Simulation summary

At the DFT-r2SCAN level, a thin film exposing the (100) face of Pd2PtHf (~10 Å slab cut parallel to the {110} planes of the tetragonal parent structure) shows a density of states within about 0.2 eV of the Fermi level of 0.352 states/eV per atom. At the DFT-r2SCAN level, the rhombohedral GaHf2N (11-20) surface (R3m, rhombohedral) (4.8 Å slab) shows a density of states within about 0.2 eV of the Fermi level of 0.598 states/eV per atom. At the DFT-r2SCAN level, the tetragonal Fe4TaHf5 (1 0 1) surface (P4/mmm, tetragonal) (9.2 Å slab) shows a calculated band gap of 0.00 eV. According to r²SCAN+rVV10, the neutral Sr vacancy (V_Sr) in monoclinic WMnSr2O6 (P2_1/c, monoclinic) (40-atom cell, μi = μi(pure element)) (remark: not the ground state) has a formation energy of 5.69 eV. At the DFT-HSE06 level, a Sb dopant on a Te site (Sb_Te) (9-fold site) in monoclinic SnWS2Te2 (Cm, monoclinic) (1 in every 12 substituted) shows a density of states within about 0.4 eV of the Fermi level of 0.238 states/eV per atom. According to r²SCAN+D4, the neutral Cd vacancy (V_Cd) in monoclinic CdAuCsSe2 (C2/m, monoclinic) (30-atom cell, μi = μi(pure element)) (remark: doubtful: it includes the strain energy of another functional's geometry) has a formation energy of 3.22 eV. At the MACE-MPA-0 (machine-learned potential) level, cubic NpY3H8 (Pm-3m, cubic) (remark: not the ground state) shows a volume of 12.0 Å³/atom. According to TM, the (100) surface of WGe2 (Pnma) (12.7 Å film) has a density of states within about 0.2 eV of the Fermi level of 0.508 states/eV per atom. At the DFT-PBEsol level, a neutral Ir interstitial (Ir_i) in rhombohedral GaIr2Ca3 (R-3c, rhombohedral) (24-atom cell, μi = μi(pure element)) shows a formation energy of -0.07 eV. According to r²SCAN+SOC, the tetragonal AgHf (0 0 1) surface (P4/nmm, tetragonal) (13.1 Å slab) has a work function of 4.32 eV. At the DFT-r2SCAN level, MgY2Ga2 (P4/mbm) shows a lattice constant a of 7.378 Å and a lattice constant c of 4.283 Å. At the TASK level, the rock-salt lead polonide (0 0 1) surface (9.9 Å slab) shows an electron affinity of 3.18 eV. According to r²SCAN+rVV10, a neutral Ge interstitial (Ge_i) in orthorhombic NiCoGe4 (Fmmm, orthorhombic) (24-atom supercell) has a density of states within about 0.4 eV of the Fermi level of 0.392 states/eV per atom. At the DFT-PBEsol level, Cu3ScIn2O6 (C2/m) (remark: doubtful) shows a mean electronic relative permittivity of 5.720 and a long-wavelength refractive index (mean over directions) of 2.392. At the DFT-PBEsol level, the tetragonal In8Sr (1 0 0) surface (I4/mmm, tetragonal) (19.6 Å slab) (remark: doubtful: the cells may differ in a second way, such as a distortion that only some of them made, so their differences needn't come from the stated change) shows a surface energy of 0.48 J/m2. According to DFT-PBEsol, a neutral Ti-on-Pd antisite in Ti5Pd (P4/mmm) (24-atom cell) has a density of states within about 0.4 eV of the Fermi level of 1.499 states/eV per atom.